First-principles data

Task: estimate the r2SCAN+U result for BeFe2SO4F4 (Amm2).
Answer: formation energy -2.3 eV atom⁻¹

Task: estimate the r2SCAN+U result for GaMnSr2O5 (Ima2).
Answer: formation energy -2.7 eV atom⁻¹

Q: What does r2SCAN give for Ti4CN3 (I4/mmm)?
A: The formation energy is -1.7 eV atom⁻¹.

Task: estimate the r2SCAN+rVV10 result for Rb2(OH)2·H2O (Amm2).
Answer: formation energy -1.3 eV atom⁻¹

Task: estimate the optB86b-vdW result for Rb3Cl2 (R-3m).
Answer: formation energy -1.7 eV atom⁻¹

Task: estimate the r2SCAN result for KOsO4H2 (P21).
Answer: formation energy -1.2 eV atom⁻¹

Q: What does PBE give for chromium aluminium carbide MAX phase?
A: The formation energy is -0.2 eV atom⁻¹.

Task: estimate the r2SCAN+rVV10 result for chalcopyrite copper aluminium ditelluride.
Answer: formation energy -0.4 eV atom⁻¹

Task: estimate the r2SCAN result for caesium trivanadate (Cm) (spin-restricted).
Answer: formation energy -2.5 eV atom⁻¹

Q: What does r2SCAN give for CuMnNdGe2 (P42/mmc)?
A: The formation energy is -0.6 eV atom⁻¹.

Task: estimate the PBE result for barium copper tin selenide (Ama2).
Answer: formation energy -0.7 eV atom⁻¹

Q: What does r2SCAN give for U4As3S5 (P-42m)?
A: The formation energy is -1.5 eV atom⁻¹.

Task: estimate the r2SCAN result for KC4N3 (P-1).
Answer: formation energy 0.1 eV atom⁻¹

Task: estimate the r2SCAN result for cubic europous chloride.
Answer: formation energy -2.7 eV atom⁻¹
In experiments on EuCl2 (Pnma), the formation enthalpy is -824 kJ/mol (298 K).

Task: estimate the r2SCAN+U result for MnBiBa3F5 (P4/nmm).
Answer: formation energy -3.3 eV atom⁻¹

Q: What does r2SCAN give for SrMgPH (P4/nmm)?
A: The formation energy is -1.0 eV atom⁻¹.